## 2H-MoSe2, substitutional Sn impurity at the Se site, atoms exchanged with reservoirs of the pure elements
r2SCAN+rVV10 with HSE06 band edges results
remark: not checked against measurements
defect formation enthalpy with the Fermi energy at midgap: 2.85 eV
favoured charge state with the Fermi energy at the middle of the band gap: -1 e

## ceria (CeO2) (Fm-3m), interstitial Cu, with the pure elements as reservoirs
DFT-HSE06 results
remark: a lower state may be missing; not checked against measurements
defect formation enthalpy with the Fermi energy at midgap: 1.50 eV
favoured charge state with the Fermi energy at the middle of the band gap: 1 e
defect formation energy at the valence band maximum (q = +3): -2.66 eV
defect formation energy at the valence band maximum (q = +2): -2.04 eV
defect formation energy at the valence band maximum (q = +1): -0.31 eV

## CuAu-I AlGaAs2, substitutional Ir impurity at the Al site, ordered compound, μi set to the pure elements
rev-vdW-DF2 with HSE06 band edges results
remark: a lower state may be missing; not checked against measurements
defect formation enthalpy with the Fermi energy at midgap: 2.78 eV
favoured charge state with the Fermi energy at the middle of the band gap: 0.00 e

## CaF2 (Fm-3m), Mg in an interstitial position, atoms exchanged with reservoirs of the pure elements
rev-vdW-DF2 with HSE06 band edges results
remark: a lower state may be missing; not checked against measurements
defect formation enthalpy with the Fermi energy at midgap: -0.87 eV
favoured charge state with the Fermi energy at the middle of the band gap: 2 e

## monoclinic ZrO2, substitutional C impurity at the Zr site, atoms exchanged with reservoirs of the pure elements
r2SCAN with HSE06 band edges results
remark: not checked against measurements
defect formation enthalpy with the Fermi energy at midgap: 9.09 eV
favoured charge state with the Fermi energy at the middle of the band gap: 0.00 e

## zinc-blende AlAs, substitutional Sb impurity at the Al site, atoms exchanged with reservoirs of the pure elements
rev-vdW-DF2 with HSE06 band edges results
remark: not checked against measurements
defect formation enthalpy with the Fermi energy at midgap: 2.58 eV
favoured charge state with the Fermi energy at the middle of the band gap: 1 e

## wurtzite GaN (P63mc), substitutional Fe impurity at the Ga site, atoms exchanged with reservoirs of the pure elements
DFT-HSE06 results
remark: a hybrid suits this metal reservoir poorly; not checked against measurements
defect formation enthalpy with the Fermi energy at midgap: 1.12 eV
favoured charge state with the Fermi energy at the middle of the band gap: 0.00 e
defect formation energy at the valence band maximum (q = +1): 1.10 eV
defect formation energy at the valence band maximum (q = 0): 1.12 eV
defect formation energy at the valence band maximum (q = -1): 3.84 eV

## β-Si3N4 (P63/m), substitutional La impurity at the Si site, atoms exchanged with reservoirs of the pure elements
rev-vdW-DF2 with HSE06 band edges results
remark: not converged with the cell's size; not checked against measurements
defect formation enthalpy with the Fermi energy at midgap: 3.22 eV
favoured charge state with the Fermi energy at the middle of the band gap: -1 e

## 3R-MoS2, substitutional Ge impurity at the Mo site, atoms exchanged with reservoirs of the pure elements
r2SCAN+rVV10 with HSE06 band edges results
remark: not checked against measurements
defect formation enthalpy with the Fermi energy at midgap: 5.10 eV
favoured charge state with the Fermi energy at the middle of the band gap: -1 e

## h-BN (P63/mmc), interstitial Al, with the pure elements as reservoirs
rev-vdW-DF2 with HSE06 band edges results
remark: a lower state may be missing; not checked against measurements
defect formation enthalpy with the Fermi energy at midgap: 4.43 eV
favoured charge state with the Fermi energy at the middle of the band gap: 1 e

## wurtzite InN, substitutional Ce impurity at the In site, atoms exchanged with reservoirs of the pure elements
DFT-HSE06 results
remark: an unsure finite-size correction; a hybrid suits this metal reservoir poorly; not checked against measurements
defect formation enthalpy with the Fermi energy at midgap: -4.48 eV
favoured charge state with the Fermi energy at the middle of the band gap: 1 e
defect formation energy at the valence band maximum (q = +1): -4.82 eV

## diamond-cubic Ge (Fd-3m), P on Ge's site, with the pure elements as reservoirs
r2SCAN with HSE06 band edges results
remark: an unsure finite-size correction; not checked against measurements
defect formation enthalpy with the Fermi energy at midgap: 0.47 eV
favoured charge state with the Fermi energy at the middle of the band gap: 1 e

## cubic Sc2O3 (Ia-3), P in an interstitial position, atoms exchanged with reservoirs of the pure elements
r2SCAN with HSE06 band edges results
remark: a lower state may be missing; an unsure finite-size correction; not checked against measurements
defect formation enthalpy with the Fermi energy at midgap: 3.48 eV
favoured charge state with the Fermi energy at the middle of the band gap: 3 e

## 3C-GaP, N in an interstitial position, atoms exchanged with reservoirs of the pure elements
DFT-HSE06 results
remark: a lower state may be missing; not checked against measurements
defect formation enthalpy with the Fermi energy at midgap: 2.76 eV
favoured charge state with the Fermi energy at the middle of the band gap: 0.00 e
defect formation energy at the valence band maximum (q = +1): 2.30 eV
defect formation energy at the valence band maximum (q = 0): 2.76 eV
defect formation energy at the valence band maximum (q = -1): 4.20 eV

## 2H-WS2, substitutional Ba impurity at the W site, atoms exchanged with reservoirs of the pure elements
r2SCAN+rVV10 with HSE06 band edges results
remark: not converged with the cell's size; not checked against measurements
defect formation enthalpy with the Fermi energy at midgap: 5.32 eV
favoured charge state with the Fermi energy at the middle of the band gap: -1 e

## GeSi3 (P-4m2), F in an interstitial position, ordered compound, μi set to the pure elements
rev-vdW-DF2 with HSE06 band edges results
remark: a lower state may be missing; not checked against measurements
defect formation enthalpy with the Fermi energy at midgap: -1.90 eV
favoured charge state with the Fermi energy at the middle of the band gap: -1 e